Computed values

formula	system	method	remark	ΔE_f(added H), H2 reference at 0 K, uncorrected [eV]	Bader electron transfer ΔN (defect → bottom-electrode atoms)	defect-induced Bader electron gain of the top electrode's own atoms	Bader charge of the added H [e]
short-circuited TiN(111)/Pca2_1-Hf0.5Zr0.5O2(001)/TiN(111) heterostructure with each electrode terminated by its Ti plane	8 cation planes thick, ordered alloy, rock-salt TiN strained to fit the film, abrupt single-domain model, polarization counted from cubic fluorite, polarized from bottom to top, with one added H atom between cation planes 6 and 7 from the bottom, one per 79 Å², neutral cell	r²SCAN+rVV10	not checked against measurements; the film became distorted at an interface	-0.26	-0.02	0.10	-0.55